DFT results

Crystal, Symmetry, System, measured, Functional, Remark, Result
ordered Na0.5Li0.5HS, C2, -, -, HISS, -, calculated largest energy gap near the Fermi level 5.013 eV; calculated HOMO-LUMO energy gap ΔEHL 5.013 eV
rutile (TiO2), -, -, "band gap 3.0 eV (rutile, bulk)", HSE06, -, calculated largest energy gap near the Fermi level 3.439 eV; calculated HOMO-LUMO energy gap ΔEHL 3.439 eV
Tl3CoCl5, I4/mcm, "Rb on the Tl site (8-fold site), 1 of 12 replaced", -, HSE06, -, calculated largest energy gap near the Fermi level 3.861 eV; calculated HOMO-LUMO energy gap ΔEHL 3.861 eV; total spin magnetic moment of the cell 12 μ_B; max. atomic spin moment ms 2.642 μ_B
ordered Mg0.25Cd0.75Te, I-42m, -, -, HSE06, -, calculated largest energy gap near the Fermi level 1.938 eV; calculated HOMO-LUMO energy gap ΔEHL 1.938 eV
Rb2SnAs2, Ibam, "Te substituting for As, 1 in 12", -, DD-RSH-CAM, -, calculated largest energy gap near the Fermi level 0.852 eV; calculated HOMO-LUMO energy gap ΔEHL 0.762 eV; total spin magnetic moment of the cell 1 μ_B; max. atomic spin moment ms 0.143 μ_B
Cd4Zn2S5Te, P3m1, -, -, DSH, -, calculated largest energy gap near the Fermi level 1.573 eV; calculated HOMO-LUMO energy gap ΔEHL 1.573 eV
ordered Ga0.5Al0.5P0.5As0.5, P3m1, -, -, HSE06, -, calculated largest energy gap near the Fermi level 1.967 eV; calculated HOMO-LUMO energy gap ΔEHL 1.967 eV
LiSr2AgO4, P4/mmm, "neutral O vacancy, simulation box of 32 atoms", -, HISS, -, calculated largest energy gap near the Fermi level 1.747 eV; calculated HOMO-LUMO energy gap ΔEHL 1.747 eV
ordered Cd0.25Zn0.75S0.5Se0.5, Pm, -, -, r2SCAN, -, calculated largest energy gap near the Fermi level 1.892 eV; calculated HOMO-LUMO energy gap ΔEHL 1.892 eV
YCuO3, Pnma, -, -, PBEsol+U, -, calculated largest energy gap near the Fermi level 0.342 eV; calculated HOMO-LUMO energy gap ΔEHL 0.342 eV
AuGa5Te8, C2, "I on the Te site (site 2 of 4), 1 of 16 replaced", -, HSE06, -, calculated largest energy gap near the Fermi level 0.545 eV; calculated HOMO-LUMO energy gap ΔEHL 0.000 eV
Sr4PbO5, I4, "neutral Pb-on-Sr antisite defect, simulation box of 30 atoms", -, DD-r2SCANH, -, calculated largest energy gap near the Fermi level 4.432 eV; calculated HOMO-LUMO energy gap ΔEHL 4.432 eV
Mg2ScSbO6, R3, "neutral Sc vacancy, 40-atom cell", -, DD-RSH-CAM, doubtful, calculated largest energy gap near the Fermi level 4.356 eV
CdZnS2, Pm, "P substituting for S (site 4 of 8), 1 in 16", -, LDA, "doubtful: the moment doesn't fit the electron count, so bands are partly filled on this k-mesh", calculated largest energy gap near the Fermi level 0.895 eV; calculated HOMO-LUMO energy gap ΔEHL 0.000 eV
In3Se2S, P3m1, -, -, r2SCAN+D3(BJ), -, calculated largest energy gap near the Fermi level 0.941 eV; calculated HOMO-LUMO energy gap ΔEHL 0.941 eV
YScGa2N4, P2/m, "neutral N-on-Sc antisite defect, simulation box of 32 atoms", -, OFR2, -, calculated largest energy gap near the Fermi level 1.574 eV; calculated HOMO-LUMO energy gap ΔEHL 1.574 eV